Q: What does r²SCAN give for F occupying the oxygen site in underdense a-InGaZnO4 (ρ = 5.24 g cm⁻³) (threefold O site in the pristine host, with Zn at 2.00 Å and In at 2.04 and 2.05 Å) (remark: a learned potential made the glass; not checked against measurements; one site in one model)?
A: The ΔE_rxn of O vacancy filling (½F2 reference, charge 0 → +1, EF = EC, negative when favored) is -4.28 eV and the ΔE_rxn of O vacancy filling (½F2 reference, charge +2 → +1, EF = EC, negative when favored) is -4.10 eV.